First-principles data

Au$_{8}$CuSn$_{2}$ (C2/m, monoclinic) / PET-OMat-S (machine-learned potential) / energy of formation: -0.1 eV per atom
RbCaCl$_{3}$ (rubidium calcium chloride) (P4/mbm, tetragonal), (100) surface, 11.1 Å film / PET-MAD-S 1.6 (machine-learned potential) / surface energy: 0.3 J/m²
InGaSe$_{2}$ (Pmma, orthorhombic), Tl substitutional on In, 1 in 8 / r2SCAN+D3(BJ) / computed widest gap near the Fermi level: 0.975 eV / computed gap between filled and empty levels: 0.975 eV
NaHg$_{5}$S$_{6}$ (P1, triclinic), close pair / r2SCAN+rVV10 / interaction energy of the pair (negative for attraction): -0.119 eV
CoNiGe (Pmc2$_{1}$, orthorhombic) / r2SCAN / energy of formation: -0.1 eV per atom
Fe$_{2}$Ir$_{5}$Ni$_{2}$ (C2/m, monoclinic), (110) surface, 10.6 Å film / r2SCAN (remark: not the ground state) / density of states within about 0.2 eV of the Fermi level: 1.046 states/eV per atom / spin polarisation near the Fermi level: -16.85 % / largest spin moment on one atom: 3.289 μB
Ti$_{2}$Ni$_{3}$Si$_{4}$ (Cmce, orthorhombic), (110) surface, 7.0 Å film / PBEsol / density of states within about 0.2 eV of the Fermi level: 0.547 states/eV per atom
CrV2S4 (P-1), Zr substituting for V, 1 in 8 / PBEsol / substitution energy: -0.6 eV
HfZr$_{4}$Zn (P4/mmm, tetragonal), (110) surface, 6.6 Å film / optB88-vdW (remark: doubtful: it includes the strain energy of another functional's geometry) / surface energy: 1.6 J/m²
La$_{8}$SnSb$_{3}$Te$_{4}$ (R$\bar{3}$m, rhombohedral), neutral Sb on the Te site (site 1 of 2), 32-atom cell, from the pure elements / r2SCAN+SOC (remark: doubtful: it includes the strain energy of another functional's geometry) / defect formation energy: 0.7 eV
In$_{3}$AlP$_{2}$As$_{2}$ (C2, monoclinic), neutral Al on the As site, 32-atom cell / r2SCAN (remark: doubtful: the moment doesn't fit the electron count, so bands are partly filled on this k-mesh) / net spin moment of the cell: 0.667 μB / largest spin moment on one atom: 0.115 μB
β-barium orthotitanate, Lu substitutional on Ti, 1 in 4 / PBEsol / net spin moment of the cell: 1 μB / largest spin moment on one atom: 0.460 μB
PdNi$_{5}$ (P$\bar{6}$m2, hexagonal), (11$\bar{2}$0) surface, 7.6 Å film / r2SCAN / surface energy: 1.9 J/m²
Y4CNO2 (I4/mmm), neutral Y vacancy (next to 1 C, 1 N and 4 O), 32-atom cell, from the pure elements / rSCAN (remark: doubtful: it includes the strain energy of another functional's geometry) / defect formation energy: 2.3 eV
TaSiP (P4/nmm, tetragonal), (100) surface, 6.8 Å film / mBEEF (remark: doubtful: it includes the strain energy of another functional's geometry) / surface energy: 2.0 J/m²
Pt2Cu (P63/mmc), (0001) surface, 6.6 Å film / PBEsol+SOC / work function: 5.9 eV
CaNiIn4 (Cmcm), (110) surface, 8.5 Å film / PBEsol / work function: 3.7 eV
Y$_{4}$Ag$_{3}$Zn (P4/mmm, tetragonal), (110) surface, 7.5 Å film / HSE06 (remark: doubtful) / density of states within about 0.2 eV of the Fermi level: 0.728 states/eV per atom
W$_{2}$VMoS$_{2}$Te$_{5}$Se (P1, triclinic) / LDA / computed band gap: 0.0 eV
BaSrZrMnO$_{6}$ (F$\bar{4}$3m, cubic) / PBEsol+DMFT (remark: not the ground state) / computed band gap: 2.7 eV
Zr2N2Se (P63/mmc), Si substituting for N, 1 in 16 / MS-PBEl (remark: doubtful: it includes the strain energy of another functional's geometry) / substitution energy: 6.2 eV
RuNi2Cu (P-6m2), neutral Ru-on-Cu antisite, 36-atom cell, from the pure elements / PET-OMat-S (machine-learned potential) / defect formation energy: 0.7 eV
HfGeO$_{4}$ (hafnium germanate) (P2$_{1}$2$_{1}$2, orthorhombic), neutral Hf vacancy, 24-atom cell, from the pure elements / MACE-MPA-0+D3(BJ) (machine-learned potential) / defect formation energy: 16.2 eV
MgCd$_{5}$S$_{4}$Te$_{2}$ (P3m1, trigonal), neutral Te vacancy (next to 1 Cd and 3 Mg), 36-atom cell, from the pure elements / LAK (remark: doubtful: it includes the strain energy of another functional's geometry) / defect formation energy: 2.5 eV